{"formula": "double perovskite NiMnSc2O6", "case": "neutral Ni vacancy (V_{Ni}), relative to the pure elements, supercell of 40 atoms", "xc": "vdW-DF2", "remark": "not the ground state; doubtful: it includes the strain energy of another functional's geometry", "ΔEf [eV]": 1.45}
{"formula": "manganese bismuth oxide (MnBiO4)", "case": "(110) slab, approximately 8 Å thick, indexed in the ordered unit cell, with S on the outermost O sites", "xc": "DFT-LDA", "density of electronic states g(E) within roughly 0.2 eV on either side of the Fermi level [states/eV per atom]": 0.259, "electron spin polarization in an energy window around EF [%]": 94.10, "maximum spin magnetic moment on a single atom [μB]": 2.465}
{"formula": "aluminium", "case": "(0001) slab, approx. thickness 14 Å, Ti instead of the outermost Al", "xc": "HSE06 hybrid DFT", "calculated VBM–CBM gap [eV]": 0.00}
{"formula": "palladium bismuth lead arsenide (Pd14BiPbAs4)", "sg": "Cmmm", "xc": "r2SCAN meta-GGA", "calculated VBM–CBM gap [eV]": 0.00}
{"formula": "PbZr2C MAX phase", "case": "neutral Zr-on-Pb antisite (Zr_{Pb}), 32-atom host supercell", "xc": "HISS", "density of electronic states g(E) within roughly 0.4 eV on either side of the Fermi level [states/eV per atom]": 0.393}
{"formula": "barium tin telluride (BaSn2Te3)", "sg": "P-1", "case": "(010) surface, 20.9 Å thick film", "xc": "r2SCAN meta-GGA", "CBM depth below vacuum [eV]": 4.65}
{"formula": "TiGeO4", "case": "(100) slab, approximately 9 Å thick, indexed in the ordered unit cell, with Sn on the outermost Ti sites", "xc": "GGA-PBEsol", "ionization potential [eV]": 6.52}
{"formula": "La3P2S", "sg": "P-3m1", "xc": "r2SCAN meta-GGA", "a-axis length [Å]": 4.255, "c-axis lattice parameter [Å]": 10.39, "ρ [g/cm3]": 5.202, "average nearest-neighbour interatomic distance [Å]": 2.979, "shortest interatomic distance d_min [Å]": 2.951}